Computed values

* spinel CdCr2O4 (Fd-3m), (100) surface: r2SCAN+U valence band maximum below the vacuum level 4.2 eV
* CaGe2O5 (P-1): HSE06 with spin-orbit coupling theoretical energy gap 4.6 eV